DFT results

Crystal  Space group  System  Theory  Remark  Isotropic ¹³C hyperfine coupling a [MHz]  Axial ¹³C hyperfine coupling b (A∥ = a + 2b) [MHz]
4H-SiC  P63mc  B on C's site next to N on C's site, 4H polytype, charge +1, spin 1/2, on the hexagonal site of C and the quasi-cubic site of C, about C1 symmetry, nucleus: C with 4 Si at 1.89 to 1.91 Å, 3.07 Å from the atom with the most spin  r2SCAN on HSE06 geometries  in a test radical the isotropic part was over 25% off the all-electron value  22.1  10.9